{"compound": "SnBi₂Se₂S", "space_group": "Imm2", "system": "under uniaxial strain of +0.5% in the [010] direction", "method": "DFT (PBE)", "electronic density of states near the Fermi level (within about 0.2 eV) [states/eV per atom]": 0.465, "elastic strain energy [meV/atom]": 0.112, "uniaxial stress σ (positive in tension) [GPa]": 0.343}
{"compound": "Al2AsSb", "space_group": "P3m1", "method": "mBJ", "calculated band gap E_g [eV]": 0.97}
{"compound": "ZrSiS", "space_group": "P4/nmm", "system": "at 6 GPa", "method": "CHGNet 0.3.0 (machine-learned potential)", "lowest zone-center optical phonon frequency (negative if imaginary) [cm⁻¹]": 95.82}
{"compound": "ordered In₀.₅GaAl₀.₅O₃", "space_group": "R3", "system": "under uniaxial strain of +3% in the [0001] direction", "method": "MACE-MPA-0 (machine-learned potential)", "cell volume per atom [Å³ per atom]": 10.5}
{"compound": "YAlN₂", "space_group": "P3m1", "method": "DFT (PBEsol)", "effective mass of electrons [m_e]": 0.25}
{"compound": "SbTiO₃", "space_group": "R3m", "method": "DFT (PBEsol)", "magnetic moment [μ_B/atom]": 0.17}
{"compound": "LuTiSi", "space_group": "P4/nmm", "method": "MACE-MPA-0 (machine-learned potential)", "remark": "without LO-TO splitting", "ω_max(Γ) [cm⁻¹]": 296}
{"compound": "SiO2", "space_group": "Fddd", "method": "DFT (PBEsol)", "ΔH_f [eV per atom]": -2.87, "expt.": "SiO2 (α-quartz, P3121): formation enthalpy -911 kJ/mol (298 K)"}
{"compound": "NbW2Mo2", "space_group": "Fmm2", "system": "+1.5% biaxial strain in the (001) plane, other dimensions held", "method": "DFT (PBE)", "electronic density of states near the Fermi level (within about 0.2 eV) [states/eV per atom]": 0.501, "elastic strain energy [meV/atom]": 12.86, "avg. in-plane stress (+ = tension) [GPa]": 8.123}
{"compound": "Fe3AuAlB7", "space_group": "Pm", "method": "rSCAN", "remark": "doubtful: it includes the strain energy of another functional's geometry", "ΔH_f [eV per atom]": 0.11}
{"compound": "BaPO₃", "space_group": "P2₁/c", "method": "DFT (PBEsol)", "reciprocal of the direction-averaged inverse hole effective mass [m_e]": 3.093}
{"compound": "cubic perovskite cesium tin bromide", "method": "PBE+SOC", "cell volume per atom [Å³ per atom]": 41.3}
{"compound": "Ba2ZrTiO6", "space_group": "P4/mmm", "system": "-2.4% biaxial strain in the (100) plane", "method": "DFT (PBEsol)", "calculated minimum direct band gap [eV]": 2.286}
{"compound": "TiSn₂S₃Se₃", "space_group": "P3m1", "system": "P = 0.5 GPa", "method": "DFT (PBE)", "electronic density of states near the Fermi level (within about 0.2 eV) [states/eV per atom]": 0.094}
{"compound": "HgClI", "space_group": "P-4m2", "system": "+4.5% shear strain between [100] and [001]", "method": "PBEsol+D3", "calculated minimum direct band gap [eV]": 0.693}
{"compound": "LiBiH6", "space_group": "R-3", "method": "PET-MAD-S 1.6 (machine-learned potential)", "K_0 [GPa]": 6}
{"compound": "ordered AlSb₀.₂₅As₀.₇₅", "space_group": "Amm2", "method": "SevenNet-l3i5 (machine-learned potential)", "remark": "without LO-TO splitting", "ω_max(Γ) [cm⁻¹]": 346}
{"compound": "MnRu₃Pt₂Pd₂", "space_group": "Pmmm", "method": "DFT (PBE)", "remark": "not the ground state", "magnetic moment [μ_B/atom]": 0.16}
{"compound": "InAlPAs", "space_group": "R3m", "method": "PET-OMAD-S+D3(BJ) (machine-learned potential)", "remark": "without LO-TO splitting", "ω_max(Γ) [cm⁻¹]": 395}
{"compound": "Sc3Al2N5", "space_group": "Immm", "method": "DFT (PBEsol)", "reciprocal of the direction-averaged inverse hole effective mass [m_e]": 0.408, "arithmetic mean of the Voigt and Reuss shear moduli [GPa]": 161.4, "Young's modulus (Voigt–Reuss–Hill average) [GPa]": 391.5}
{"compound": "ordered Mg₀.₅Zn₀.₅H₂O₂", "space_group": "P2/m", "method": "PBE+D4", "remark": "doubtful", "reciprocal of the direction-averaged inverse hole effective mass [m_e]": 1.348}
{"compound": "ordered Sn₀.₅Ge₀.₅Sb₂Te₄", "system": "sheet", "method": "DFT (PBE)", "effective mass of electrons [m_e]": 0.10}
{"compound": "Ba₂LaNbO₆", "space_group": "C2/m", "system": "(010) plane strained biaxially by -2.4%, remaining dimensions unchanged", "method": "r2SCAN meta-GGA", "remark": "doubtful", "reciprocal of the direction-averaged inverse hole effective mass [m_e]": 1.374}
{"compound": "Nb3SnSe2S6", "system": "sheet", "method": "DFT (PBEsol)", "a [Å]": 7.102, "average nearest-neighbor distance [Å]": 2.493, "height difference Δz between the highest and lowest atoms [Å]": 3.276, "distance from niobium to the closest atom in its first coordination shell [Å]": 2.452, "largest Nb–ligand distance in the first coordination shell [Å]": 2.624}
{"compound": "HfSn₃O₈", "space_group": "P-42m", "system": "P = 4 GPa", "method": "revPBE", "calculated band gap E_g [eV]": 1.39}
{"compound": "InGaPSb", "space_group": "Pmm2", "system": "-1.6% biaxial strain in the (010) plane", "method": "DFT (PBEsol)", "elastic strain energy [meV/atom]": 5.109, "avg. in-plane stress (+ = tension) [GPa]": -1.866}
{"compound": "SiH", "space_group": "P-3m1", "method": "DFT-LDA", "calculated band gap E_g [eV]": 1.77}
{"compound": "alpha-gallium oxide", "space_group": "R-3c", "system": "+4.5% shear deformation between [0001] and [1-100]", "method": "PET-MAD-S 1.6 (machine-learned potential)", "elastic strain energy [meV/atom]": 5.047, "shearing stress (τ) [GPa]": 3.703}
{"compound": "ordered Ge₀.₂Si₀.₈", "space_group": "R3m", "method": "SevenNet-l3i5 (machine-learned potential)", "cell volume per atom [Å³ per atom]": 21.0}
{"compound": "Y₂OTe₂", "space_group": "P-6m2", "method": "DFT (PBE)", "cell volume per atom [Å³ per atom]": 28.0}
{"compound": "Sn₄C₃Ge", "space_group": "P3m1", "system": "uniaxial ε_[1-100] = +2%, ε_⊥ = 0", "method": "rev-vdW-DF2", "electronic density of states near the Fermi level (within about 0.2 eV) [states/eV per atom]": 0.236, "elastic strain energy [meV/atom]": 2.963, "uniaxial stress σ (positive in tension) [GPa]": 2.569}
{"compound": "V₂CN", "space_group": "P-3m1", "system": "under uniaxial strain of +2% in the [0001] direction", "method": "DFT (PBEsol)", "magnetic moment [μ_B/atom]": 0.03}